Calculated properties

crystal	system	method	remark	transition level above valence band of amorphous La2O3 (+2/+1) [eV]	transition level below conduction band of amorphous La2O3 (+2/+1) [eV]	transition level above valence band of amorphous SiO2 (+2/+1) [eV]	transition level below conduction band of amorphous SiO2 (+2/+1) [eV]
a-La2O3/a-SiO2 interface with a nearby oxygen vacancy	3.3 Å into the amorphous SiO2 from interface 2, at a site bonded to 2 Si	DFT-HSE06	one site in one model; a metastable level; a nearby site is lower; a lower state of another sort isn't counted; this method missed its lab check	1.63	3.09	3.83	3.65